| Compound | Space group | Functional | Result |
|---|---|---|---|
| C₁₅H₁₃Cl₂N₃O₅ | Cc | r²SCAN+rVV10 | occupation n_2p per C atom 2.6; barycentre of the filled part of the C 2p band referenced to the valence band edge E_v -5.41 eV; occupation n_1s per H atom 0.6; barycentre of the filled part of the H 1s band referenced to the valence band edge E_v -5.51 eV; occupation n_2p per O atom 4.4; barycentre of the filled part of the O 2p band referenced to the valence band edge E_v -3.78 eV |
| Na3AgHf2Se6 | C2/m | r2SCAN | occupation n_4d per Ag atom 9.9; barycentre of the filled part of the Ag 4d band referenced to the valence band edge E_v -3.01 eV; occupation n_5d per Hf atom 2.6; occupation n_4p per Se atom 4.9; barycentre of the filled part of the Se 4p band referenced to the valence band edge E_v -2.52 eV |
| AuSnSe | Pnma | r²SCAN+rVV10 | occupation n_5d per Au atom 9.6; mean energy of the filled gold 5d states measured from the Fermi level -4.70 eV; occupation n_5s per Sn atom 1.7; mean energy of the filled tin 5s states measured from the Fermi level -7.03 eV; occupation n_5p per Sn atom 2.1; occupation n_4p per Se atom 4.5 |
| La2Ni4P3 | I-4m2 | r2SCAN | occupation n_3p per P atom 3.8; mean energy of the filled phosphorus 3p states measured from the Fermi level -4.26 eV |
| TlRhMo2O8 | P-3m1 | r2SCAN | occupation n_6s per Tl atom 1.9; barycentre of the filled part of the Tl 6s band referenced to the valence band edge E_v -3.04 eV; occupation n_6p per Tl atom 0.4; barycentre of the filled part of the Tl 6p band referenced to the valence band edge E_v -3.83 eV; occupation n_4d per Rh atom 7.1; barycentre of the filled part of the Rh 4d band referenced to the valence band edge E_v -2.49 eV |
| La₂ZnO₂ | I4/mmm | r2SCAN | occupation n_5d per La atom 1.5; mean energy of the filled lanthanum 5d states measured from the Fermi level -3.98 eV; occupation n_4f per La atom 0.2; mean energy of the filled lanthanum 4f states measured from the Fermi level -3.72 eV; occupation n_3d per Zn atom 10; mean energy of the filled zinc 3d states measured from the Fermi level -7.51 eV |
| La₂Rh₄GeAs₃ | P4̄m2 | r2SCAN | occupation n_4p per As atom 3.4; mean energy of the filled arsenic 4p states measured from the Fermi level -4.25 eV |
| In2GaAlSe6 | C2/c | r²SCAN+rVV10 | occupation n_3p per Al atom 1.6; occupation n_4p per Se atom 4.5; barycentre of the filled part of the Se 4p band referenced to the valence band edge E_v -2.32 eV |